{"formula": "Ge(100)-(2×1), with one OH and one H on each dimer, and every OH on the same side of the row", "case": "band of the symmetric C-H stretch of CH2 bonded to C and N (2 modes per cell) at the reacting site after the step O-H* + Hf(NEtMe)4 → O-Hf(NEtMe)3* + HNEtMe, 1.3 nm² cell", "xc": "rev-vdW-DF2", "remark": "the product may have lower forms", "harmonic band position averaged over modes with intensities as weights [cm-1]": 2837}
{"formula": "hexagonal gallium mononitride", "case": "Li incorporated on the Ga sublattice, charge 0, Cs but nearly C3v symmetry, local vibrational mode: the 3rd highest of 5, mostly of atoms other than the defect's Li, in a phonon gap", "xc": "DFT-r2SCAN", "remark": "its lab check passed, but had no case like this", "wave number within the harmonic approximation [cm-1]": 418, "harmonic vibrational wavenumber after ⁷Li → ⁶Li substitution of the defect Li atom [cm-1]": 420, "harmonic LVM frequency for ¹⁵N instead of ¹⁴N at one nitrogen located 2.16 Å from the defect lithium [cm-1]": 409}
{"formula": "bare β-Si3N4(0001)", "case": "band of the N-C stretch of CH3 bonded to N (mixed with the C-C stretch of CH3 bonded to C; skeletal bend at Si bonded to four N; the lower in wavenumber of 2 such; one mode per cell) at the reacting site after the step Hf(NEtMe)4 → Hf(NEtMe)3* + NEtMe*, 1.5 nm² cell", "xc": "DFT-PBEsol", "remark": "such values missed their lab check in r2SCAN+rVV10; the product may have lower forms", "wave number (harmonic) [cm-1]": 993}
{"formula": "α-cristobalite SiO2(101) surface with 4.9 single silanol groups per nm²", "case": "band of the bend of OH bonded to Si (the higher in wavenumber of 2 such; one mode per cell) at the reacting site after the step O-SiH3* + H2O → O-SiH2(OH)* + H2 (earlier: SiH3(NiPr2) binds at O-H and loses NiPr2 as HNiPr2), 1.6 nm² cell", "xc": "rev-vdW-DF2", "remark": "such values missed their lab check in r2SCAN+rVV10; the product may have lower forms", "wave number (harmonic) [cm-1]": 1083}
{"formula": "4H-SiC", "sg": "P63mc", "case": "Ga on Si's site next to interstitial C, 4H polytype, charge -1, Cs symmetry, local vibrational mode: the 2nd highest of 2, in a phonon gap", "xc": "PBEsol at r2SCAN's lattice", "remark": "its lab check passed, but had no case like this", "wave number within the harmonic approximation [cm-1]": 639}
{"formula": "Si(110) surface with all other sites capped by H", "case": "band of the rock of CH3 bonded to Si (mixed with the wag of SiH2 bonded to C and Si; the higher in wavenumber of 2 such; 2 modes per cell) at the reacting site before the step SiH2CH3* → SiH* + CH4(g) (at two bonded surface atoms (Si-SiH2CH3 and Si-H)), 1.3 nm² cell", "xc": "DFT-PBEsol", "harmonic band position averaged over modes with intensities as weights [cm-1]": 828}
{"formula": "HfZrO4", "sg": "Pc", "case": "Al on Hf's site next to interstitial H, polar orthorhombic phase, Hf and Zr in alternate (001) planes, charge 0, C1 symmetry, local vibrational mode: the highest of 2, mainly a stretch of O-H", "xc": "RPBE at r2SCAN's lattice", "wave number within the harmonic approximation [cm-1]": 3344}
{"formula": "AlN(10-10) with 1 ML OH atop surface Al and 1 ML H atop surface N (one per site)", "case": "band of the Al-O stretch of OH bonded to Al (one mode per cell), 0.9 nm² cell", "xc": "rev-vdW-DF2", "wave number (harmonic) [cm-1]": 777}
{"formula": "hydroxylated α-Al2O3(0001) with a bridging OH density of 15.3 nm⁻²", "case": "band of the bend of OH bonded to two Al and Hf (mixed with the bend of OH bonded to two Al; the 2nd highest in wavenumber of 3 such; 2 modes per cell) at the reacting site after the step O-H* + Hf(OMe)4 → O-Hf(OMe)3* + MeOH, 1.4 nm² cell", "xc": "DFT-PBEsol", "remark": "such values missed their lab check in r2SCAN+rVV10; the product may have lower forms", "harmonic band position averaged over modes with intensities as weights [cm-1]": 889}
{"formula": "clean Si0.25Ge0.75(001)-2×1", "case": "band of the symmetric Si-Cl stretch of Cl bonded to Si (mixed with the Si-Si stretch of SiH bonded to two Cl and Si; one mode per cell) at the reacting site after the step SiH2Cl2(g) → SiHCl2* + H* (at the two atoms of one dimer (bare Si and bare Si)), 2.5 nm² cell", "xc": "rev-vdW-DF2", "remark": "the product may have lower forms", "wave number (harmonic) [cm-1]": 511}
{"formula": "hydroxylated monoclinic HfO2(-111), with 2.3 terminal OH and 2.3 bridging OH per nm²", "case": "band of the twist of CH2 bonded to C and S (mixed with the rock of CH3 bonded to C; wag of CH2 bonded to C and S; one mode per cell) at the reacting site after the step OH* + EtSH → SEt* + H2O, 1.3 nm² cell", "xc": "r2SCAN+rVV10", "remark": "such values missed their lab check in r2SCAN+rVV10; the product may have lower forms", "wave number (harmonic) [cm-1]": 1259, "harmonic band position after H → D exchange [cm-1]": 977}
{"formula": "zinc blende gallium monoarsenide", "sg": "F-43m", "case": "Si incorporated on the As sublattice complexed with a H interstitial, charge 0, nearly C3v symmetry, local vibrational mode: the highest of 6, mainly a stretch of Si-H", "xc": "RPBE at r2SCAN's lattice", "remark": "rough, as the stretch pulls hard on its neighbours", "harmonic frequency calculated in the 64-atom host supercell with one k-point [cm-1]": 2046}
{"formula": "carbon", "sg": "Fd-3m", "case": "B interstitial, charge +1, Cs but nearly C2v symmetry, local vibrational mode: the 2nd highest of 2", "xc": "PBEsol at r2SCAN's lattice", "remark": "the structure may be metastable in r2SCAN", "wave number within the harmonic approximation [cm-1]": 1496}
{"formula": "zinc blende SiGe", "sg": "F-43m", "case": "O interstitial, an ordered alloy, charge 0, Cs symmetry, local vibrational mode: the 2nd highest of 2", "xc": "RPBE at r2SCAN's lattice", "harmonic frequency calculated in the 64-atom host supercell with one k-point [cm-1]": 478}
{"formula": "indium gallium zinc oxide", "sg": "P2/m", "case": "Li incorporated on the Zn sublattice complexed with Si incorporated on the Ga sublattice, Ga and Zn ordered in rows, charge 0, C1 symmetry, local vibrational mode: the highest of 4", "xc": "HSE06 at r2SCAN's lattice", "remark": "its lab check passed, but had no case like this", "wave number within the harmonic approximation [cm-1]": 911}